We ran BEEF-vdW on Mo substituting for W (next to 8 V) in V5W4 (P-3m1) (1 in 16) and found that its electronic density of states near the Fermi level (within about 0.4 eV) is 1.008 states/eV per atom.
When GeSbV(100) (P4/nmm) (7.2 Å film) is calculated with DFT-PBEsol, the WF is 4.47 eV.
When RuSiTi(010) (Pnma) (3.9 Å film) is calculated with DFT-PBEsol, the electronic density of states near the Fermi level (within about 0.2 eV) is 0.699 states/eV per atom.
When Fe2MnNi3 (P4/nmm) is calculated with DFT-r2SCAN (remark: doubtful: it relaxed to a cell whose proportions differ from the given one's by over 8%), the formation energy is -0.12 eV atom⁻¹.
When the (010) surface of InAl3P3As (Cm) (7.9 Å film) is calculated with DFT-HSE06, the surface energy per unit area is 0.84 J/m².
We ran DFT-r2SCAN on AlCo3Sc2 (P63/mmc) (remark: without LO-TO splitting) and found that its highest optical phonon frequency at Γ is 387 cm⁻¹.
When AlAu2CaGa(100) (I-4m2) (6.2 Å film) is calculated with DFT-PBEsol, the electronic density of states near the Fermi level (within about 0.2 eV) is 0.576 states/eV per atom.
When Nb2NiPt (P4/mmm) is calculated with DFT-HSE06, the electronic density of states near the Fermi level (within about 0.4 eV) is 0.506 states/eV per atom.
We ran DFT-HSE06 on BaCdOPo(11-20) (P63mc) (8.9 Å film) and found that its surface energy per unit area is 0.25 J/m².
We ran r²SCAN+SOC on As4MoV (Cm) (remark: doubtful: it includes the strain energy of another functional's geometry) and found that its formation energy is -0.36 eV atom⁻¹.
When Al4Ca2Pd5Pt (Cmmm) is calculated with DFT-r2SCAN, the Hill-averaged shear modulus G_H is 60.08 GPa, the Hill-averaged Young's modulus is 154.5 GPa, the isotropic Poisson ratio (VRH) is 0.286, the longitudinal acoustic velocity (polycrystalline average) is 5.293 km/s, the speed of sound (shear waves, polycrystal) is 2.898 km/s and the Debye temperature derived from elastic moduli is 369.1 K.
We ran DFT (LDA) on Rb2Au2SeTe (Amm2) and found that its m_h* (harmonic average over directions) is 0.723 m0.
When a (100)-oriented film of Au4Cu5Zn (about 13 Å thick (on the ordered crystal's own axes), with Hg for the outermost Au) is calculated with DFT-PBEsol, the mean nearest-neighbor separation is 2.582 Å, the height difference Δz between the highest and lowest atoms is 12.48 Å and the d_NN between a substituted site and the rest of the film is 2.614 Å.
We ran TM on the Au_In defect in AgCuInMg (F-43m) (1 in 8) and found that its electronic density of states near the Fermi level (within about 0.4 eV) is 0.230 states/eV per atom.
When Cd4S5Zn(11-20) (R3m) (6.1 Å film) is calculated with DFT-HSE06, the ionization potential is 6.50 eV.
We ran DFT-HSE06 on the neutral v_Co defect in Al4CoCu (P3m1) (24-atom cell, from the pure elements) (remark: doubtful: it includes the strain energy of another functional's geometry) and found that its formation enthalpy is 1.62 eV.
When Cu5Ge (C2/m) is calculated with HSE12s, the electronic density of states near the Fermi level (within about 0.2 eV) is 0.213 states/eV per atom.
We ran DFT (LDA) on AuIn(10-10) (P63/mmc) (7.4 Å film) (remark: doubtful: it includes the strain energy of another functional's geometry) and found that its surface energy per unit area is 0.95 J/m².
We ran DFT-PBEsol on the (10-10) surface of YScPt (P-62m) (12.2 Å film) and found that its calculated bandgap is 0.00 eV.
When FeNi3(11-20) (R-3m) (6.2 Å film) is calculated with DFT-r2SCAN, the magnetic moment per atom is 1.34 μB/atom.
We ran DFT-PBEsol on the Al_Zn defect in KSbZn (P-6m2) (1 in 8) and found that its energy of substitution is 0.74 eV.
When the As_S defect (site 3 of 7) in Mo3S7SeTa (P3m1) (1 in 28) is calculated with r²SCAN+D3(BJ), the cell parameter a is 3.224 Å, the cell parameter along the c axis is 24.86 Å, the avg. dopant–NN distance (3 neighbors) is 2.602 Å and the relative variation of the volume per atom is 0.332 %.
When the Ga_Zn defect (site 2 of 8) in S3Se4TeZn8 (P3m1) (1 in 24) is calculated with r²SCAN+D3(BJ)-ATM, the energy of substitution is 1.77 eV.
When AlCuZn2 (Pmmn) is calculated with DFT-r2SCAN, the formation energy is -0.06 eV atom⁻¹.
We ran B3PW91 on the C_As defect in strontium arsenide (P-3m1) (1 in 12) (remark: doubtful) and found that its calculated largest energy gap near the Fermi level is 1.564 eV.
When Al2GeSe(110) (I-42d) (4.1 Å film) is calculated with r²SCAN+rVV10, the ionization potential is 5.39 eV.
When the Bi_Sn defect in Ag2HgS4Sn (Pmn21) (1 in 4) is calculated with PET-OMat-S (machine-learned potential), the energy of substitution is 1.21 eV.
When the (110) surface of full-Heusler HfNi2Sn (Fm-3m) (8.8 Å film) is calculated with DFT-PBEsol, the WF is 4.23 eV.
We ran TASK on VPd12 (Im-3) and found that its electronic density of states near the Fermi level (within about 0.4 eV) is 1.165 states/eV per atom.
We ran PET-OMat-S (machine-learned potential) on IMo2SSe6Ta2 (Cm) (middle pair) (remark: doubtful: it includes the strain energy of another functional's geometry) and found that its pair interaction energy (negative = attractive) is 0.221 eV.
When AgY3Zn2(110) (P4/mmm) (10.0 Å film) is calculated with vdW-DF2, the electronic density of states near the Fermi level (within about 0.2 eV) is 1.074 states/eV per atom.
When the neutral v_Ge defect in GeSSnTe (Pm) (32-atom cell, from the pure elements) is calculated with DFT-HSE06 (remark: doubtful: it includes the strain energy of another functional's geometry), the formation enthalpy is -0.93 eV.